crystal; system; method; remark; result
hydroxylated monoclinic HfO₂(1̄11) surface (2.3 terminal OH/nm², 2.3 bridging OH/nm²); "surface Hf atom (bonded to 6 O, and to 2 O of the adsorbate; 1.6 Å below the adsorbate-free surface's top heavy atom) beside the adsorbed product of the step O-Hf(NEtMe)3* + O3 → O-Hf(NEtMe)2(NMeCHMe-OOOH)* (earlier: Hf(NEtMe)4 binds at O-H and loses NEtMe as HNEtMe), at a coverage of 0.76/nm²"; HSE06 ΔSCF on r²SCAN+rVV10 geometries; "its lab check passed, but had no case like this; the product may have lower forms; less sure for a transition metal in a compound"; XPS chemical shift of Hf 4f7/2 from the substrate component 0.33 eV
(101) surface of α-cristobalite SiO₂ with a single-silanol density of 4.9 nm⁻²; "Hf atom (in BCl3HHfO2; bonded to 2 O and 3 Cl, and to O of the surface) of the adsorbed product of the step B-O-H* + HfCl4 → B-O-HfCl3* + HCl (earlier: BCl3 binds at O-H and loses Cl as HCl, then H2O replaces the grafted group's Cl with OH, releasing HCl (twice)), at a coverage of 0.61/nm²"; PBEsol ΔSCF on r²SCAN+rVV10 geometries; "not checked against measurements; the product may have lower forms; less sure for a transition metal in a compound"; Hf 4f7/2 chemical shift referenced to the hafnium atom bonded to 4 Cl in the free HfCl₄ molecule -1.34 eV
clean Ru(0001); "Hf atom (in Cl3Hf; bonded to 3 Cl, and to 3 Ru of the surface) of the adsorbed product of the step HfCl4 → HfCl3* + Cl*, at a coverage of 0.99/nm²"; r²SCAN ΔSCF on r²SCAN+rVV10 geometries; "not checked against measurements; the product may have lower forms; less sure for a transition metal in a compound"; "ΔEB(Hf 4f7/2) relative to Hf bound to 4 Cl in HfCl₄(g), with the adsorbate-free work function φ added to the Fermi-referenced EB -3.61 eV; hafnium 4f7/2 chemical shift (initial-state part, relative to hafnium bonded to 4 Cl in HfCl₄ vapour, after adding the work function of the surface without adsorbates) -0.63 eV; final-state (FS) term of the Hf 4f7/2 CLS (ref. Hf bound to 4 Cl in HfCl₄ gas, adsorbate-free surface WF added) -2.98 eV"
β-Si3N4(0001) with 6.0 NH2 and 6.0 NH per nm²; "Hf atom (in C9H17HfN2; bonded to 2 N and 5 C, and to N of the surface) of the adsorbed product of the step N-H* + HfCp(NMe2)3 → N-Hf(C5H5)(NMe2)2* + HNMe2, coverage 0.67 per nm²"; PBEsol ΔSCF on r²SCAN+rVV10 geometries; "not checked against measurements; the product may have lower forms; less sure for a transition metal in a compound"; binding-energy shift of the Hf 4f7/2 photoemission line relative to the Hf site bonded to 3 N and 5 C in the gas-phase HfCp(NMe2)3 precursor -0.70 eV